Simulation summary

Crystal; Symmetry; Functional; Energy measured from that of the Cm ordering with an unlike-pair fraction of 100% [meV/atom]
SnCdO2; I4mm, no. 107; PBE; 17.20